## N2H4 adsorbed on fluorinated monoclinic HfO2(001), with 7.6 bridging F per nm², coverage 0.95 per nm², intact
r2SCAN+rVV10 results
remark: one of several forms of this termination; the surface is metastable, as it has a lower form
shortest N-Hf bond length between adsorbate and surface: 2.41 Å
min. d(H···F), H-bond with the adsorbed molecule's N-H as the donor: 2.04 Å
largest change in d(N–H) from the free to the adsorbed molecule: 0.007 Å
maximum change in N–N bond length upon adsorption: 0.006 Å